| compound | space group | functional | shear modulus (VRH average) [GPa] | modulus of elasticity (Hill average) [GPa] | C$_{11}$ [GPa] | C$_{12}$ [GPa] | C$_{13}$ [GPa] |
|---|---|---|---|---|---|---|---|
| PtZrS$_{4}$ | P3m1 | PBE+D3(BJ) | 27.01 | 67.78 | 157.7 | 41.28 | 16.46 |